Relaxed structures from a DFT study of Zr on Al's site at the 1/2⟨110⟩ 60° dislocation in Al (Fm-3m)

They can include metastable forms and reference structures, such as a clean host or a free molecule. Learned potentials proposed many of the starting structures, and made any amorphous part.

The defect in the dipole's cell (Al629Zr), relaxed in PBEsol with the first 423 atoms held:
630
Lattice="43.3893 0 -0.7098 1.2841 27.7781 0.7352 0 0 8.5178" pbc="T T T"
Al 42.283 10.453 -0.291
Al 39.009 12.646 -0.262
Al 27.617 3.15 -0.191
Al 22.583 3.271 -0.233
Al 24.313 5.518 -0.17
Al 40.767 8.048 -0.192
Al 37.442 10.248 -0.186
Al 36.067 0.99 -0.058
Al 32.639 3.179 -0.118
Al 37.671 3.33 -0.068
Al 29.294 5.449 -0.14
Al 34.268 5.519 -0.109
Al 39.254 5.678 -0.104
Al 26.018 7.792 -0.125
Al 30.944 7.769 -0.119
Al 21.109 7.94 -0.125
Al 35.867 7.873 -0.133
Al 41.154 1.187 -0.003
Al 42.734 3.523 -0.03
Al 2.209 8.272 0.344
Al 3.698 10.674 0.251
Al 0.896 5.864 0.652
Al 2.873 1.386 0.794
Al 4.491 3.717 0.83
Al 39.265 24.295 0.781
Al 44.328 24.488 0.819
Al 40.845 26.63 0.753
Al 41.233 19.77 0.943
Al 42.745 22.14 0.854
Al 8.019 1.49 0.991
Al 42.991 15.171 1.014
Al 39.718 17.365 1.043
Al 18.273 1.177 1.109
Al 13.153 1.408 1.09
Al 9.747 3.768 1.118
Al 6.125 5.994 1.135
Al 41.42 12.756 1.096
Al 38.171 14.949 1.142
Al 25.104 3.194 1.203
Al 20.053 3.373 1.179
Al 14.944 3.61 1.175
Al 21.814 5.596 1.242
Al 43.195 8.152 1.166
Al 39.868 10.345 1.187
Al 36.594 12.546 1.214
Al 33.527 0.907 1.316
Al 30.129 3.143 1.265
Al 35.153 3.246 1.332
Al 26.805 5.466 1.262
Al 31.78 5.468 1.298
Al 36.758 5.592 1.316
Al 16.768 5.804 1.251
Al 41.759 5.77 1.322
Al 11.492 6.012 1.274
Al 28.48 7.762 1.299
Al 33.406 7.808 1.298
Al 23.559 7.853 1.292
Al 18.676 8.045 1.302
Al 38.322 7.954 1.264
Al 13.914 8.303 1.338
Al 35.008 10.167 1.269
Al 38.609 1.086 1.392
Al 40.196 3.424 1.367
Al 9.278 8.399 1.398
Al 20.391 10.314 1.353
Al 15.6 10.571 1.396
Al 17.28 12.84 1.433
Al 10.841 10.766 1.463
Al 12.485 13.056 1.479
Al 14.131 15.335 1.505
Al 9.285 15.421 1.545
Al 2.543 26.828 1.519
Al 4.59 8.361 1.597
Al 6.091 10.733 1.584
Al 7.673 13.087 1.55
Al 4.438 15.35 1.617
Al 1.169 17.57 1.647
Al 6.042 17.709 1.586
Al 10.927 17.733 1.557
Al 2.744 19.945 1.594
Al 12.593 20.028 1.586
Al 7.667 20.05 1.58
Al 4.342 22.299 1.57
Al 14.298 22.302 1.631
Al 9.317 22.37 1.6
Al 5.97 24.639 1.578
Al 7.621 26.969 1.622
Al 2.851 12.971 1.67
Al 16.026 24.549 1.694
Al 10.992 24.67 1.651
Al 12.698 26.944 1.728
Al 1.298 10.569 1.763
Al 17.784 26.762 1.766
Al 1.9 3.621 2.147
Al 38.295 26.529 2.14
Al 0.314 1.288 2.159
Al 3.465 5.945 2.217
Al 41.802 24.394 2.223
Al 43.389 26.731 2.198
Al 5.437 1.463 2.298
Al 43.678 19.864 2.326
Al 40.24 22.048 2.268
Al 7.12 3.751 2.441
Al 43.83 12.869 2.449
Al 42.132 17.473 2.403
Al 38.805 19.665 2.425
Al 15.714 1.298 2.523
Al 10.59 1.477 2.476
Al 42.283 10.453 2.548
Al 40.58 15.061 2.495
Al 27.617 3.15 2.649
Al 22.583 3.271 2.606
Al 17.508 3.488 2.596
Al 12.357 3.721 2.583
Al 40.767 8.048 2.648
Al 39.009 12.646 2.577
Al 32.639 3.179 2.722
Al 29.294 5.449 2.7
Al 24.312 5.518 2.669
Al 34.268 5.519 2.73
Al 19.304 5.694 2.663
Al 39.254 5.678 2.736
Al 14.176 5.92 2.684
Al 8.78 6.023 2.666
Al 26.018 7.792 2.714
Al 30.943 7.769 2.72
Al 21.109 7.94 2.714
Al 35.867 7.873 2.706
Al 16.274 8.166 2.736
Al 37.442 10.248 2.653
Al 36.067 0.99 2.781
Al 41.154 1.187 2.837
Al 37.671 3.33 2.771
Al 42.734 3.523 2.809
Al 11.592 8.408 2.785
Al 17.988 10.436 2.791
Al 13.221 10.698 2.846
Al 6.946 8.365 2.88
Al 8.466 10.761 2.934
Al 14.886 12.964 2.875
Al 10.078 13.096 2.929
Al 11.711 15.399 2.942
Al 5.264 13.044 3.023
Al 6.861 15.402 2.995
Al 3.602 17.651 3.031
Al 8.484 17.739 2.988
Al 13.367 17.689 2.969
Al 5.204 20.01 3.003
Al 15.051 19.967 3.008
Al 10.131 20.057 3.002
Al 1.852 22.226 2.984
Al 6.83 22.35 3.002
Al 11.806 22.353 3.037
Al 3.457 24.572 2.968
Al 8.481 24.676 3.034
Al 5.082 26.911 2.983
Al 3.698 10.674 3.091
Al 2.017 15.271 3.087
Al 13.506 24.626 3.097
Al 10.161 26.978 3.105
Al 2.209 8.272 3.184
Al 15.237 26.868 3.173
Al 0.896 5.864 3.491
Al 2.873 1.386 3.633
Al 39.265 24.295 3.62
Al 40.845 26.63 3.592
Al 4.491 3.717 3.669
Al 42.745 22.14 3.694
Al 44.328 24.488 3.658
Al 8.019 1.49 3.83
Al 41.233 19.77 3.782
Al 18.273 1.177 3.948
Al 13.153 1.408 3.929
Al 41.42 12.756 3.935
Al 42.991 15.171 3.853
Al 39.718 17.365 3.882
Al 25.104 3.194 4.042
Al 20.053 3.373 4.018
Al 14.944 3.61 4.014
Al 9.747 3.768 3.958
Al 6.125 5.994 3.974
Al 43.195 8.152 4.005
Al 39.868 10.345 4.027
Al 38.171 14.949 3.981
Al 30.129 3.143 4.105
Al 26.805 5.466 4.102
Al 31.78 5.468 4.137
Al 21.814 5.596 4.082
Al 16.768 5.804 4.09
Al 11.492 6.012 4.114
Al 28.48 7.762 4.138
Al 33.406 7.808 4.137
Al 23.559 7.853 4.131
Al 18.676 8.045 4.142
Al 38.322 7.954 4.104
Al 35.008 10.167 4.108
Al 36.594 12.546 4.053
Al 33.527 0.907 4.155
Al 38.609 1.086 4.231
Al 35.153 3.246 4.171
Al 40.196 3.424 4.206
Al 36.758 5.592 4.155
Al 41.759 5.77 4.161
Al 13.914 8.303 4.177
Al 9.278 8.399 4.238
Al 20.391 10.314 4.192
Al 15.6 10.571 4.235
Al 10.841 10.766 4.302
Al 17.28 12.84 4.272
Al 12.485 13.056 4.318
Al 14.131 15.335 4.344
Al 4.59 8.361 4.436
Al 6.091 10.733 4.423
Al 7.673 13.087 4.389
Al 9.285 15.421 4.384
Al 6.042 17.709 4.425
Al 10.927 17.733 4.397
Al 2.744 19.945 4.433
Al 12.593 20.028 4.425
Al 7.667 20.05 4.419
Al 4.342 22.299 4.409
Al 9.317 22.37 4.44
Al 5.97 24.639 4.417
Al 2.543 26.828 4.358
Al 2.851 12.971 4.509
Al 4.438 15.35 4.456
Al 1.169 17.57 4.487
Al 14.298 22.302 4.47
Al 16.026 24.549 4.533
Al 10.992 24.67 4.49
Al 7.621 26.969 4.461
Al 1.298 10.569 4.602
Al 17.784 26.762 4.605
Al 12.698 26.944 4.567
Al 0.314 1.288 4.998
Al 1.9 3.621 4.986
Al 38.295 26.529 4.98
Al 43.389 26.731 5.037
Al 5.437 1.463 5.137
Al 3.465 5.945 5.056
Al 40.24 22.048 5.107
Al 41.802 24.394 5.062
Al 42.132 17.473 5.243
Al 43.678 19.864 5.165
Al 10.59 1.477 5.316
Al 7.12 3.751 5.281
Al 43.83 12.869 5.289
Al 40.58 15.061 5.334
Al 38.805 19.665 5.265
Al 15.714 1.298 5.362
Al 22.583 3.271 5.445
Al 17.508 3.488 5.436
Al 12.357 3.721 5.422
Al 42.283 10.453 5.387
Al 39.009 12.646 5.417
Al 27.617 3.15 5.488
Al 29.294 5.449 5.539
Al 24.312 5.518 5.508
Al 19.304 5.694 5.502
Al 14.176 5.92 5.523
Al 8.78 6.023 5.506
Al 35.867 7.873 5.545
Al 40.767 8.048 5.487
Al 37.442 10.248 5.493
Al 36.067 0.99 5.62
Al 32.639 3.179 5.561
Al 37.671 3.33 5.61
Al 42.734 3.523 5.648
Al 34.268 5.519 5.57
Al 39.254 5.678 5.575
Al 26.018 7.792 5.553
Al 30.944 7.769 5.56
Al 21.109 7.94 5.553
Al 16.274 8.166 5.576
Al 11.592 8.408 5.624
Al 17.988 10.436 5.63
Al 41.154 1.187 5.676
Al 6.946 8.365 5.72
Al 13.221 10.698 5.685
Al 14.886 12.964 5.714
Al 8.466 10.761 5.773
Al 10.078 13.096 5.768
Al 6.861 15.402 5.835
Al 11.711 15.399 5.781
Al 8.484 17.739 5.827
Al 13.367 17.689 5.809
Al 5.204 20.01 5.842
Al 15.051 19.967 5.847
Al 10.131 20.057 5.841
Al 1.852 22.226 5.823
Al 6.83 22.35 5.841
Al 3.457 24.572 5.807
Al 5.082 26.911 5.823
Al 3.698 10.674 5.93
Al 5.264 13.044 5.863
Al 2.017 15.271 5.926
Al 3.602 17.651 5.871
Al 11.806 22.353 5.877
Al 13.506 24.626 5.936
Al 8.481 24.676 5.873
Al 10.161 26.978 5.945
Al 2.209 8.272 6.023
Al 15.237 26.868 6.012
Al 0.896 5.864 6.33
Al 40.845 26.63 6.432
Al 2.873 1.386 6.472
Al 4.491 3.717 6.508
Al 42.745 22.14 6.533
Al 39.265 24.295 6.459
Al 44.328 24.488 6.497
Al 41.233 19.77 6.622
Al 8.019 1.49 6.669
Al 42.991 15.171 6.692
Al 39.718 17.365 6.722
Al 18.273 1.177 6.787
Al 13.153 1.408 6.769
Al 9.747 3.768 6.797
Al 6.125 5.994 6.814
Al 43.195 8.152 6.845
Al 41.42 12.756 6.775
Al 38.171 14.949 6.82
Al 30.129 3.143 6.944
Al 25.104 3.194 6.882
Al 20.053 3.373 6.858
Al 14.944 3.61 6.853
Al 26.805 5.466 6.941
Al 21.814 5.596 6.921
Al 16.768 5.804 6.929
Al 38.322 7.954 6.943
Al 35.008 10.167 6.948
Al 39.868 10.345 6.866
Al 36.594 12.546 6.893
Al 33.527 0.907 6.995
Al 35.153 3.246 7.01
Al 40.196 3.424 7.046
Al 31.78 5.468 6.976
Al 36.758 5.592 6.995
Al 41.759 5.77 7
Al 11.493 6.012 6.953
Al 28.48 7.762 6.977
Al 33.406 7.808 6.976
Al 23.559 7.853 6.971
Al 18.676 8.045 6.981
Al 13.914 8.303 7.016
Al 20.391 10.314 7.032
Al 38.609 1.086 7.071
Al 9.278 8.399 7.077
Al 15.6 10.571 7.074
Al 10.841 10.766 7.142
Al 17.28 12.84 7.112
Al 7.673 13.087 7.228
Al 12.485 13.056 7.157
Al 14.131 15.335 7.183
Al 9.285 15.421 7.223
Al 10.927 17.733 7.236
Al 4.342 22.299 7.248
Al 2.543 26.828 7.197
Al 4.59 8.361 7.275
Al 6.091 10.733 7.262
Al 2.851 12.971 7.348
Al 4.438 15.35 7.295
Al 1.169 17.57 7.326
Al 6.042 17.709 7.265
Al 2.744 19.945 7.273
Al 12.593 20.028 7.264
Al 7.667 20.05 7.258
Al 14.298 22.302 7.31
Al 9.317 22.37 7.279
Al 5.97 24.639 7.256
Al 10.992 24.67 7.33
Al 7.621 26.969 7.301
Al 1.298 10.569 7.442
Al 16.026 24.549 7.372
Al 17.784 26.762 7.445
Al 12.698 26.944 7.406
Al 0.314 1.288 7.838
Al 1.9 3.621 7.826
Al 38.295 26.529 7.819
Al 3.465 5.945 7.895
Al 40.24 22.048 7.947
Al 41.802 24.394 7.901
Al 43.389 26.731 7.876
Al 5.437 1.463 7.977
Al 43.678 19.864 8.005
Al 7.12 3.751 8.12
Al 43.83 12.869 8.128
Al 42.132 17.473 8.082
Al 38.805 19.665 8.104
Al 15.714 1.298 8.202
Al 10.59 1.477 8.155
Al 40.58 15.061 8.174
Al 17.508 3.488 8.275
Al 12.357 3.721 8.262
Al 19.304 5.694 8.341
Al 8.78 6.023 8.345
Al 14.176 5.92 8.362
Al 16.274 8.166 8.415
Al 11.592 8.408 8.464
Al 17.988 10.436 8.47
Al 13.221 10.698 8.524
Al 6.946 8.365 8.559
Al 8.466 10.761 8.613
Al 14.886 12.964 8.553
Al 10.078 13.096 8.607
Al 11.711 15.399 8.621
Al 13.367 17.689 8.648
Al 3.457 24.572 8.647
Al 5.264 13.044 8.702
Al 6.861 15.402 8.674
Al 3.602 17.651 8.71
Al 8.484 17.739 8.667
Al 5.204 20.01 8.681
Al 15.051 19.967 8.687
Al 10.131 20.057 8.68
Al 1.852 22.226 8.663
Al 6.83 22.35 8.681
Al 11.806 22.353 8.716
Al 8.481 24.676 8.713
Al 5.082 26.911 8.662
Al 2.017 15.271 8.766
Al 13.506 24.626 8.776
Al 10.161 26.978 8.784
Al 15.237 26.868 8.852
Al 25.91 0.88 -0.269
Al 20.826 1.055 -0.307
Al 30.994 0.853 -0.164
Al 34.175 12.464 -0.153
Al 27.685 10.089 -0.097
Al 32.569 10.109 -0.123
Al 22.815 10.208 -0.079
Al 29.319 12.409 -0.081
Al 30.949 14.725 -0.085
Al 24.488 12.484 -0.043
Al 26.126 14.795 -0.009
Al 27.757 17.102 0.013
Al 29.372 19.375 0.109
Al 24.606 19.455 0.174
Al 32.502 21.823 0.319
Al 27.189 21.928 0.274
Al 28.914 24.088 0.339
Al 23.696 24.185 0.275
Al 25.455 26.423 0.366
Al 30.613 26.348 0.462
Al 34.13 24.103 0.623
Al 35.741 26.432 0.662
Al 37.715 21.953 0.808
Al 23.368 0.961 1.122
Al 36.408 19.543 1.118
Al 28.451 0.848 1.19
Al 34.916 17.138 1.217
Al 25.246 10.129 1.332
Al 30.125 10.084 1.313
Al 31.745 12.417 1.31
Al 33.352 14.768 1.283
Al 26.903 12.422 1.358
Al 22.07 12.574 1.393
Al 28.53 14.732 1.375
Al 23.714 14.831 1.433
Al 30.141 17.044 1.387
Al 31.681 19.45 1.429
Al 18.931 15.109 1.467
Al 25.367 17.091 1.477
Al 20.603 17.376 1.51
Al 15.795 17.61 1.54
Al 26.986 19.456 1.541
Al 22.292 19.641 1.579
Al 17.489 19.883 1.586
Al 29.887 21.824 1.629
Al 24.419 21.895 1.628
Al 19.315 22.129 1.631
Al 26.248 24.128 1.723
Al 21.111 24.326 1.699
Al 31.52 24.082 1.843
Al 28.026 26.359 1.815
Al 22.898 26.516 1.769
Al 33.188 26.361 1.997
Al 35.15 21.871 2.067
Al 36.715 24.197 2.147
Al 20.828 1.054 2.535
Al 37.317 17.247 2.539
Al 25.915 0.886 2.57
Al 35.762 14.845 2.634
Al 30.996 0.858 2.677
Al 27.684 10.091 2.746
Al 32.569 10.107 2.716
Al 34.172 12.467 2.685
Al 32.518 17.084 2.722
Al 34.038 19.452 2.708
Al 22.814 10.207 2.761
Al 29.322 12.404 2.76
Al 24.483 12.477 2.8
Al 19.67 12.704 2.833
Al 26.125 14.749 2.831
Al 30.935 14.729 2.758
Al 21.317 14.963 2.871
Al 16.538 15.23 2.907
Al 27.743 17.091 2.86
Al 22.976 17.212 2.907
Al 18.203 17.5 2.948
Al 29.327 19.448 2.912
Al 24.656 19.477 2.959
Al 19.9 19.771 3
Al 27.208 21.872 3.02
Al 21.844 22.01 3.047
Al 16.798 22.226 3.058
Al 23.673 24.211 3.123
Al 18.562 24.447 3.12
Al 32.503 21.82 3.161
Al 28.912 24.101 3.179
Al 25.451 26.441 3.203
Al 20.341 26.638 3.189
Al 30.611 26.35 3.304
Al 34.132 24.101 3.463
Al 35.746 26.433 3.504
Al 37.713 21.954 3.647
Al 28.452 0.847 4.033
Al 23.369 0.959 3.964
Al 36.409 19.543 3.961
Al 31.747 12.415 4.149
Al 33.347 14.772 4.122
Al 34.915 17.142 4.056
Al 25.246 10.128 4.174
Al 30.125 10.082 4.155
Al 26.903 12.418 4.206
Al 22.07 12.575 4.238
Al 28.532 14.733 4.218
Al 30.128 17.063 4.22
Al 31.678 19.443 4.247
Al 23.713 14.832 4.27
Al 18.932 15.107 4.311
Al 25.363 17.094 4.286
Al 20.603 17.374 4.35
Al 15.794 17.609 4.381
Al 26.977 19.484 4.354
Al 22.295 19.64 4.393
Al 17.488 19.883 4.428
Al 29.891 21.825 4.445
Al 24.444 21.893 4.428
Al 19.314 22.13 4.48
Al 26.242 24.135 4.534
Al 21.113 24.324 4.545
Al 22.898 26.511 4.622
Al 31.521 24.083 4.685
Al 28.024 26.354 4.66
Al 33.19 26.361 4.837
Al 35.134 21.87 4.908
Al 36.707 24.194 4.989
Al 25.91 0.875 5.41
Al 20.826 1.054 5.374
Al 37.314 17.246 5.377
Al 30.998 0.855 5.516
Al 34.174 12.464 5.525
Al 35.764 14.843 5.472
Al 34.021 19.455 5.549
Al 27.686 10.086 5.587
Al 32.569 10.107 5.555
Al 22.817 10.208 5.599
Al 29.322 12.404 5.603
Al 24.488 12.483 5.642
Al 30.945 14.726 5.594
Al 32.528 17.075 5.555
Al 19.668 12.701 5.672
Al 26.128 14.795 5.672
Al 21.319 14.962 5.715
Al 16.536 15.233 5.747
Al 27.747 17.124 5.702
Al 22.985 17.209 5.74
Al 29.36 19.418 5.704
Al 18.21 17.505 5.787
Al 24.61 19.455 5.754
Al 19.918 19.775 5.837
Al 27.216 21.943 5.77
Al 21.89 21.998 5.89
Al 16.8 22.227 5.898
Al 32.479 21.823 6.011
Al 28.925 24.089 6.018
Al 23.707 24.167 5.974
Al 18.561 24.452 5.96
Al 25.451 26.422 6.04
Al 20.34 26.637 6.03
Al 30.622 26.347 6.147
Al 34.127 24.099 6.304
Al 35.74 26.432 6.345
Al 37.712 21.952 6.484
Al 23.372 0.954 6.803
Al 36.403 19.541 6.797
Al 28.454 0.852 6.871
Al 34.918 17.135 6.893
Al 25.249 10.13 7.011
Al 30.127 10.08 6.993
Al 26.904 12.446 7.041
Al 31.75 12.415 6.989
Al 33.357 14.765 6.959
Al 30.156 17.052 7.047
Al 22.071 12.578 7.075
Al 23.723 14.845 7.111
Al 28.534 14.766 7.058
Al 18.932 15.108 7.148
Al 25.368 17.153 7.146
Al 31.672 19.448 7.1
Al 20.608 17.372 7.188
Al 15.796 17.609 7.219
Al 22.289 19.634 7.246
Zr 26.978 19.585 7.215
Al 17.495 19.881 7.266
Al 29.682 21.73 7.292
Al 24.676 21.82 7.281
Al 19.312 22.131 7.315
Al 26.284 24.163 7.39
Al 21.13 24.313 7.382
Al 31.483 24.042 7.524
Al 28.041 26.362 7.498
Al 22.899 26.514 7.454
Al 35.152 21.87 7.747
Al 33.173 26.345 7.673
Al 36.713 24.196 7.827
Al 37.314 17.246 8.217
Al 35.765 14.841 8.313
Al 32.53 17.071 8.4
Al 34.025 19.451 8.387
Al 19.668 12.702 8.512
Al 21.321 14.962 8.544
Al 16.535 15.233 8.585
Al 22.983 17.212 8.591
Al 18.212 17.505 8.626
Al 19.917 19.776 8.679
Al 21.883 21.998 8.72
Al 16.8 22.227 8.736
Al 18.561 24.451 8.797
Al 20.338 26.638 8.865
